Simulation summary

## ZnCd3S4 (Cm, no. 8), [001] axis strained uniaxially by +2%
DFT (PBEsol) results
elastic strain energy: 1.575 meV/atom
σ_uniaxial (tensile > 0): 1.175 GPa

## Si3GeN4SeO (P1, no. 1), -1.5% isotropic strain within the (100) plane
DFT (r2SCAN) results
elastic strain energy: 6.759 meV/atom
average in-plane stress (σ_xx + σ_yy)/2 (tensile > 0): -5.565 GPa

## cubic perovskite cesium cadmium fluoride (Pm-3m, no. 221), [001] axis strained uniaxially by +3.6%
PBE+D3 results
elastic strain energy: 5.406 meV/atom
σ_uniaxial (tensile > 0): 2.526 GPa

## LaRu2P2 (I4/mmm, no. 139), +2.4% isotropic strain within the (110) plane
CHGNet 0.3.0 (machine-learned potential) results
elastic strain energy: 6.645 meV/atom
average in-plane stress (σ_xx + σ_yy)/2 (tensile > 0): 2.401 GPa

## WSiC2 (P3m1, no. 156), biaxially strained by +2.25% in the (0001) plane, cell otherwise fixed
PET-OMat-S (machine-learned potential) results
elastic strain energy: 17.12 meV/atom
average in-plane stress (σ_xx + σ_yy)/2 (tensile > 0): 9.349 GPa

## aluminum nitride (AlN), sheared by +1.12% between the [1-100] and [0001] axes
WC results
elastic strain energy: 0.457 meV/atom
shear stress component: 1.240 GPa

## Al4AsSb3 (R3m, no. 160), biaxially strained by +3% in the (0001) plane, cell otherwise fixed
DFT (PBEsol) results
elastic strain energy: 19.93 meV/atom
average in-plane stress (σ_xx + σ_yy)/2 (tensile > 0): 3.616 GPa

## BiSbSeTe2 (R3m, no. 160), biaxially strained by +1.5% in the (0001) plane, cell otherwise fixed
PBE+D3(BJ) results
elastic strain energy: 4.212 meV/atom
average in-plane stress (σ_xx + σ_yy)/2 (tensile > 0): 1.433 GPa

## Ge3Si3N8 (P-6), +0.5% biaxial strain in the (0001) plane
DFT (PBE) results
elastic strain energy: 0.748 meV/atom
average in-plane stress (σ_xx + σ_yy)/2 (tensile > 0): 2.248 GPa

## InAlPAs (R3m, no. 160), sheared by +2.25% between the [1-100] and [0001] axes
GFN1-xTB (tight binding) results
elastic strain energy: 0.675 meV/atom
shear stress component: 0.412 GPa

## Cu2ZnSnO4 (P-3m1, no. 164), -2.4% isotropic strain within the (0001) plane
rigid-ion Morse (force field) results
elastic strain energy: 11.40 meV/atom
average in-plane stress (σ_xx + σ_yy)/2 (tensile > 0): -6.061 GPa

## nickel disilicide (NiSi2) (Fm-3m, no. 225), +2% isotropic strain within the (001) plane
GFN1-xTB (tight binding) results
elastic strain energy: 0.282 meV/atom
average in-plane stress (σ_xx + σ_yy)/2 (tensile > 0): 0.339 GPa

## Cu2AgSn (Fm-3m), +2.25% biaxial strain in the (001) plane
MACE-MPA-0 (machine-learned potential) results
elastic strain energy: -0.258 meV/atom
average in-plane stress (σ_xx + σ_yy)/2 (tensile > 0): 0.003 GPa

## SnGeN2 (Ima2), +1% biaxial strain in the (001) plane
PET-OMAD-S+D3(BJ) (machine-learned potential) results
elastic strain energy: 2.056 meV/atom
average in-plane stress (σ_xx + σ_yy)/2 (tensile > 0): 2.401 GPa

## Sr5Sb3O12 (P-1), -1.6% uniaxial strain along [010]
MACE-MPA-0 (machine-learned potential) results
elastic strain energy: 1.549 meV/atom
σ_uniaxial (tensile > 0): -2.062 GPa

## Mn2ZrTiO6 (R3), +0.5% uniaxial strain along [1-100]
PET-OMat-S (machine-learned potential) results
elastic strain energy: 0.179 meV/atom
σ_uniaxial (tensile > 0): 0.921 GPa